Simulation summary

formula & system & functional & remark & energy of molecular adsorption, with negative values meaning bound [eV] \\
\hline
amorphous SiO2 with 4.1 OH per nm² & methoxo(methyl)bis(methylcyclopentadienyl)hafnium adsorbed on a full inhibitor layer of trimethoxy(propyl)silane (bound by Si(nPr)(OMe)3 + H* → SiC5H13O2* + CH4O; 2.8 per nm²), less one molecule per cell,, 1.45 nm² cell & optB88-vdW//r2SCAN+rVV10 & not checked against measurements; one patch of a glass that a learned potential made; the slab has a lower form & -1.20 \\